When ordered Sn0.5Ge0.5O2 in Cmmm is calculated with DFT (PBE), the a is 6.524 Å, the lattice constant b is 6.637 Å, the unit-cell parameter c is 3.077 Å, the calculated density is 6.365 g/cc, the average nearest-neighbor distance ⟨d_NN⟩ is 1.952 Å and the shortest nearest-neighbor distance is 1.914 Å.
When NiMoSi in F-43m is calculated with DFT (PBE), the a is 5.602 Å.
We ran DFT (PBE) on a carbon-for-germanium substitution (site 3 of 4) in ordered Sn0.125Si0.375Ge0.5 in Cm (25% C-doped) and found that its a is 14.41 Å, its lattice constant b is 3.776 Å, its unit-cell parameter c is 6.725 Å, its mean dopant–neighbour distance over the 4 closest atoms is 2.127 Å and its ΔV/V (per-atom volumes) is -14.84 %.
When TaScC2 in R-3m is calculated with DFT (PBEsol), the a is 3.173 Å and the unit-cell parameter c is 15.77 Å.